DFT results

We ran r²SCAN+rVV10 on interstitial Ti in Ge4Se3S (P-1) (an ordered alloy) and found that its shortest Ti–S bond length, q = +4 is 2.33 angstrom, its shortest Ti–S bond length, q = +3 is 2.33 angstrom, its shortest Ti–S bond length, q = +2 is 2.36 angstrom, its shortest Ti–S bond length, q = 0 is 2.41 angstrom, its shortest Ti–S bond length, q = -1 is 2.27 angstrom and its shortest Ti–S bond length, q = -2 is 2.50 angstrom.
When interstitial Ti in 1T-HfS2 (P-3m1) is calculated with r²SCAN+rVV10, the shortest Ti–S bond length, q = +3 is 2.49 angstrom, the shortest Ti–S bond length, q = +2 is 2.52 angstrom and the shortest Ti–S bond length, q = +1 is 2.53 angstrom.